At the HISS level, an O vacancy with added Cl near the Al2O3/As-terminated In0.5Ga0.5As(001) interface (1.0 Å into amorphous Al2O3 from interface 1, the upper As-terminated In0.5Ga0.5As(001) face against Al2O3) (remark: one site in one model; includes a wider rearrangement of the stack; not checked against measurements) shows a binding energy (positive if bound) relative to a free Cl atom (charge 0 before and after) of 1.61 eV, a binding energy (positive if bound) relative to a free Cl atom (Fermi level at the VBM of In0.5Ga0.5As) of 2.68 eV and a binding energy (positive if bound) relative to a free Cl atom (Fermi level at mid-gap of In0.5Ga0.5As) of 2.26 eV.
At the HISS level, a carbon dangling bond (three silicon neighbors) with added chlorine near the interface between Al2O3 and the (0001) face of 4H-SiC (1.0 Å deep in 4H-SiC, interface 2, C-face (000-1) 4H-SiC/Al2O3) (remark: one site in one model; the site was built around H, so may be tight; a lower structure may be missing; includes a wider rearrangement of the stack; involves a charge that breaks a bond of the interface's own; not checked against measurements) shows a binding energy (positive if bound) relative to a free Cl atom (Fermi level at mid-gap of 4H-SiC) of 3.41 eV.
According to HISS, a C dangling bond (backed by three Si, a C adatom over a second-layer C) with added Cl near the interface of SiO2 on the polar faces of 4H-SiC (0.4 Å into the amorphous SiO2 from interface 1, the Si face (0001) of 4H-SiC against SiO2) (remark: one site in one model; the site was built around H, so may be tight; a lower structure may be missing; a nearby site is lower; a lower state of another sort isn't counted; not checked against measurements) has a binding energy (positive if bound) relative to a free Cl atom (charge +1 before and after) of 0.35 eV.
At the HISS level, a V_N–Cl complex near the Al2O3/Al0.25Ga0.75N(0001) interface (1.5 Å into the Al0.25Ga0.75N from its (0001) gallium-face interface with Al2O3 (interface 1)) (remark: one site in one model; not checked against measurements) shows a binding energy (positive if bound) relative to a free Cl atom (charge 0 before and after) of 1.28 eV and a binding energy (positive if bound) relative to a free Cl atom (Fermi level at the CBM of Al0.25Ga0.75N) of 0.57 eV.
At the HISS level, the Cl-decorated V_O near the interface between the (100) face of orthorhombic HfO2 and amorphous SiO2 (in o-HfO2, 0.7 Å away from interface 1) (remark: one site in one model; a lower state of another sort isn't counted; not checked against measurements) shows a binding energy (positive if bound) relative to a free Cl atom (Fermi level at the VBM of orthorhombic HfO2) of -1.75 eV and a binding energy (positive if bound) relative to a free Cl atom (Fermi level at mid-gap of orthorhombic HfO2) of 1.71 eV.
According to r²SCAN, the Cl-decorated V_O near the interface between the (100) face of orthorhombic Hf0.5Zr0.5O2 and amorphous Al2O3 (within non-crystalline Al2O3, 0.7 Å from interface no. 1) (remark: one site in one model; not checked against measurements) has a binding energy (positive if bound) relative to a free Cl atom (charge +1 before and after) of 3.07 eV and a binding energy (positive if bound) relative to a free Cl atom (Fermi level at the CBM of orthorhombic Hf0.5Zr0.5O2) of 2.66 eV.
According to HISS, a Ge dangling bond with O_3 back-bonding and an added Cl, near the GeO2-on-Ge(001) interface (within non-crystalline GeO2, 3.6 Å from interface no. 2) (remark: one site in one model; the site was built around H, so may be tight; a lower structure may be missing; not checked against measurements) has a binding energy (positive if bound) relative to a free Cl atom (Fermi level at the VBM of Ge) of 3.41 eV and a binding energy (positive if bound) relative to a free Cl atom (Fermi level at the CBM of Ge) of 3.50 eV.
At the HSE06+D3(BJ) level, a V_S–Cl pair near the amorphous HfO2/1L WS2 heterointerface (1.5 Å from interface 1, on the WS2 monolayer side) (remark: one site in one model; not checked against measurements) shows a binding energy (positive if bound) relative to a free Cl atom (Fermi level at the VBM of monolayer WS2) of 4.99 eV and a binding energy (positive if bound) relative to a free Cl atom (Fermi level at mid-gap of monolayer WS2) of 3.95 eV.
According to HSE, a V_N–Cl complex near the SiO2/GaN(1-100) interface (z = 0.5 Å into GaN, with z = 0 at interface 1) (remark: one site in one model; includes a wider rearrangement of the stack; the carrier is trapped on other atoms nearby; its depth differs with its charge; not checked against measurements) has a binding energy (positive if bound) relative to a free Cl atom (charge 0 before and after) of 2.87 eV.
According to HISS, an In dangling bond (backed by two As and one O) with added Cl near the interface of Al2O3 on In-terminated InAs(001) (0.5 Å into the InAs from interface 2, the lower cation-terminated (001) face of InAs against Al2O3) (remark: one site in one model; a nearby site is lower; a lower state of another sort isn't counted; the site was built around H, so may be tight; a lower structure may be missing; includes a wider rearrangement of the stack; not checked against measurements) has a binding energy (positive if bound) relative to a free Cl atom (Fermi level at the VBM of InAs) of 1.67 eV, a binding energy (positive if bound) relative to a free Cl atom (Fermi level at mid-gap of InAs) of 1.94 eV and a binding energy (positive if bound) relative to a free Cl atom (Fermi level at the CBM of InAs) of 2.22 eV.